r2SCAN predicts that Zr3TaV8 in R3m has a μ_0M_s of 0.16 T and a spin polarization at EF of -9 %.
r2SCAN gives HfTa2Mn3 in P4/mmm a μ_0M_s of 0.063 T and a spin polarization at EF of -59 %.
r2SCAN gives MnCoIrGe in F-43m a μ_0M_s of 1.12 T and a spin polarization at EF of 83 %.
r2SCAN+rVV10 predicts that Ba5BiP2 in I4/mcm has a μ_0M_s of 0.038 T and a spin polarization at EF of 81 %.
r2SCAN+rVV10 gives C6H22CuN4O8 in P-1 a μ_0M_s of 0.038 T.
r2SCAN predicts that MnNiCuGa in F-43m has a μ_0M_s of 0.96 T and a spin polarization at EF of -20 %.
r2SCAN+U predicts that ZnV2O4 in P1 has a μ_0M_s of 0.16 T.
r2SCAN predicts that K3NpF8 in I4/mmm has a μ_0M_s of 0.11 T.
r2SCAN gives Cr3CoAs4 in P2/m a μ_0M_s of 0.34 T and a spin polarization at EF of 52 %.
r2SCAN predicts that Na2NpPuN4 in P2/m has a μ_0M_s of 0.49 T.
r2SCAN predicts that TlCuIF2 in P2_1/m has a μ_0M_s of 0.11 T.
r2SCAN gives LiPu2S3 in Immm a μ_0M_s of 0.95 T and a spin polarization at EF of 100 %.
r2SCAN+rVV10 gives Ba4AsSe3 in Pm-3m a μ_0M_s of 0.040 T and a spin polarization at EF of -97 %.
r2SCAN+rVV10 gives C24H16CuF6O4 in P-1 a μ_0M_s of 0.024 T.
r2SCAN predicts that CaEuAuN in Cmcm has a μ_0M_s of 0.98 T and a spin polarization at EF of 87 %.
r2SCAN gives MgCoNi2C in P4/mmm a μ_0M_s of 0.24 T and a spin polarization at EF of 55 %.